crystal, symmetry, case, theory, remark, calculated band gap E_g [eV]
ordered GaSe0.5S0.5, Cm, [100] axis strained uniaxially by -2%, rev-vdW-DF2, doubtful: it relaxed to a cell whose proportions differ from the given one's by over 8%, 0.83